Simulation summary

Mo4Nb2Ta (R3m) by r²SCAN → density of states within about 0.2 eV of the Fermi level 0.928 states/eV per atom
In3Ti2Hf3 (Immm) by r²SCAN → density of states within about 0.2 eV of the Fermi level 0.738 states/eV per atom, shear modulus (Hill average) 51.70 GPa, Young's modulus (Hill average) 134.2 GPa, Poisson's ratio (Hill average) 0.298, longitudinal speed of sound in a polycrystal 4.256 km/s, transverse speed of sound in a polycrystal 2.282 km/s
MoTiS2Te2 (P-6m2) by HSE12 → density of states within about 0.2 eV of the Fermi level 0.237 states/eV per atom
1T-TaS2 (P-3m1), +2% uniaxial strain along [11-20] by HSE06+D3(BJ) → density of states within about 0.2 eV of the Fermi level 0.409 states/eV per atom, mean Fermi velocity 6.764 10⁵ m/s
NiOsF6 (R-3) by PBEsol+U → density of states within about 0.2 eV of the Fermi level 0.754 states/eV per atom, spin polarisation near the Fermi level -100 %, largest spin moment on one atom 1.851 μB
Sc3Zr2N4 (R-3m) by r²SCAN → density of states within about 0.2 eV of the Fermi level 0.315 states/eV per atom
WTi2Al3 (Amm2), +2.4% uniaxial strain along [001], other dimensions held by SCAN+rVV10 → density of states within about 0.2 eV of the Fermi level 0.663 states/eV per atom
MoAs2 (Cmc21), -2% biaxial strain in the (001) plane by r2SCAN-L → density of states within about 0.2 eV of the Fermi level 0.190 states/eV per atom, energy relative to the unstrained cell 12.86 meV/atom, mean in-plane stress, positive in tension -6.009 GPa
NbTaMo2As6 (Cm), at 6 GPa by r²SCAN → density of states within about 0.2 eV of the Fermi level 0.416 states/eV per atom
Sn2Hf6As (P-62m) by r²SCAN → density of states within about 0.2 eV of the Fermi level 0.368 states/eV per atom, shear modulus (Hill average) 62.31 GPa, Young's modulus (Hill average) 161.5 GPa, elastic constant C11 217.5 GPa, elastic constant C12 81.66 GPa, elastic constant C13 107.1 GPa
TiSiGe (Amm2), +1.5% biaxial strain in the (010) plane by GGA-PBEsol → density of states within about 0.2 eV of the Fermi level 0.280 states/eV per atom, energy relative to the unstrained cell 5.103 meV/atom, mean in-plane stress, positive in tension 3.625 GPa
Sn3Te (P4/mmm) by GGA-PBEsol (remark: doubtful) → density of states within about 0.2 eV of the Fermi level 0.497 states/eV per atom, mean Fermi velocity 7.698 10⁵ m/s
Mo2WNb (Fm-3m) by revTPSS → density of states within about 0.2 eV of the Fermi level 0.486 states/eV per atom, mean Fermi velocity 7.031 10⁵ m/s
MoReO6 (P4/mmm) by GGA-PBEsol → density of states within about 0.2 eV of the Fermi level 0.160 states/eV per atom
W2NbS5Te (Cm), -1% biaxial strain in the (010) plane by GFN1-xTB (tight binding) → density of states within about 0.2 eV of the Fermi level 0.728 states/eV per atom, energy relative to the unstrained cell 1.387 meV/atom, mean in-plane stress, positive in tension -1.328 GPa
HfRu4Zn2Ge (P4/mmm) by HSE → density of states within about 0.2 eV of the Fermi level 0.653 states/eV per atom, shear modulus (Hill average) 105.1 GPa, Young's modulus (Hill average) 271.4 GPa, elastic constant C11 361.5 GPa, elastic constant C12 126.4 GPa, elastic constant C13 158.2 GPa
Pb2FeLiO6 (I4/m) by rMS-RPBEl → density of states within about 0.2 eV of the Fermi level 0.312 states/eV per atom, spin polarisation near the Fermi level -7.11 %, largest spin moment on one atom 1.917 μB
SnNbPb2O6 (P4/mmm) by TASK (remark: doubtful) → density of states within about 0.2 eV of the Fermi level 0.501 states/eV per atom
AgIn5 (P4/mmm) by OFR2 → density of states within about 0.2 eV of the Fermi level 0.419 states/eV per atom
Pu4As3P (Pm-3m), +1.5% biaxial strain in the (001) plane by HISS (remark: doubtful: the cells may be in different spin or electronic states, so their differences needn't come from the stated change) → density of states within about 0.2 eV of the Fermi level 0.396 states/eV per atom, spin polarisation near the Fermi level 86.78 %, largest spin moment on one atom 4.730 μB
SbAlPAs (I41md) by MS2 → density of states within about 0.2 eV of the Fermi level 0.319 states/eV per atom
NiPt4Fe5 (P4/mmm), +1.5% uniaxial strain along [001], other dimensions held by r²SCAN → density of states within about 0.2 eV of the Fermi level 0.656 states/eV per atom, spin polarisation near the Fermi level -57.74 %, largest spin moment on one atom 3.277 μB, uniaxial stress, positive in tension 4.469 GPa
Cu5Co3 (P4/mmm) by r²SCAN → density of states within about 0.2 eV of the Fermi level 0.585 states/eV per atom, spin polarisation near the Fermi level -53.16 %, elastic constant C11 340.0 GPa, elastic constant C12 52.18 GPa, elastic constant C13 138.0 GPa, elastic constant C33 227.3 GPa
CuCN2 (P63/mmc) by TASK → density of states within about 0.2 eV of the Fermi level 0.704 states/eV per atom